First-principles data

Calculations on Rh3PbSn2 in P-62m with r2SCAN meta-GGA yield a calculated energy band gap of 0.00 eV.
Calculations on NaAgTiSe3 in P-31m with HSE06 hybrid DFT yield a calculated energy band gap of 1.25 eV.